DFT results

According to HSE06, trigonal MnSeS (P3m1, #156) (1 + 1 superlattice) has a net magnetization of 1.00 μB per atom.
According to PBEsol, tetragonal UNiP2 (P4/nmm, #129) has a net magnetization of 0.27 μB per atom.
According to PBEsol, Mn2FeGe (F-43m) (remark: doubtful) has a net magnetization of 0.51 μB per atom.
At the HSE06 level, tetragonal Cr4AsP (P4/nmm, #129) (2 + 2 superlattice) (remark: not the ground state) shows a net magnetization of 2.21 μB per atom.
At the HSE06 level, cubic Fe6SiGe (Pm-3, #200) (1 + 1 superlattice) shows a net magnetization of 2.10 μB per atom.
According to PBEsol, cubic YHoGa4 (F-43m, #216) (1 + 1 superlattice) has a net magnetization of 0.63 μB per atom.
At the PBEsol level, trigonal NaCuMnTeSe (P3m1, #156) (2 + 2 superlattice) shows a net magnetization of 0.99 μB per atom.
At the v2-sregTM level, orthorhombic TiCoRhSi (Cmme, #67) (1 + 1 superlattice) shows a net magnetization of 0.06 μB per atom.